First-principles data

| Formula | Symmetry | System | Functional | Remark | Result |
|---|---|---|---|---|---|
| Sr2ZnMoO6 | I4/m | - | ensemble Monte Carlo (on r²SCAN's valleys corrected by HSE06) | with imaginary phonons left out, with couplings borrowed from higher states | electron drift velocity v$_{d}$ at E = 300 kV/cm 0.35 10⁷ cm/s |
| AcPtAl3 | I4mm | - | DFT (r2SCAN) | - | K$_{0}$ 93 GPa |
| N$_{2}$Pb$_{3}$Sr$_{7}$ | Cmmm, No. 65 | temperature: 300 | Boltzmann equation in PET-MAD, on a structure that the potential relaxed and DFT didn't | without scattering by electrons; metallic, and in good metals electrons carry most of the heat; the lattice part leaves out scattering by electrons, so may be too high | κ$_{lat}$ along the b axis at room temperature from the phonon Boltzmann equation with a machine-learned potential 0.84 W m-1 K-1; MLIP-based BTE lattice thermal conductivity along c at room temperature 1.73 W m-1 K-1 |
| HfNa$_{2}$Te$_{3}$ | C2/m, No. 12 | - | hybrid DFT (HSE06) | - | lattice thermal conductivity κ$_{a}$ at room temperature (Boltzmann transport, HSE06 hybrid functional) 0.81 W m-1 K-1; b-axis lattice thermal conductivity at room temperature (HSE06, phonon BTE) 0.67 W m-1 K-1; lattice part of the thermal conductivity parallel to c at room temperature (Boltzmann transport theory, HSE06 hybrid DFT) 0.52 W m-1 K-1; phonon mean free path at 50% cumulative lattice thermal conductivity at room temperature (BTE, HSE06) 8.9 nm; orientation-averaged phonon thermal conductivity at room temperature excluding phonon-isotope scattering (BTE with the HSE06 hybrid functional) 0.66 W m-1 K-1; four-phonon scattering fraction for heat-carrying phonons at room temperature (BTE, HSE06) 14.4 % |